Simulation summary

formula	system	theory	remark	energy of the highest occupied state referenced to the atom-side vacuum level [eV]	lowest unoccupied level relative to vacuum on the atom side [eV]
one Zr atom on suspended single-layer 1H-MoTe2 with one O substituting for Te on the upper side	adsorbed from above, 63-atom sheet supercell	r2SCAN+rVV10	the spin state depends on the k-mesh	-4.28	-3.88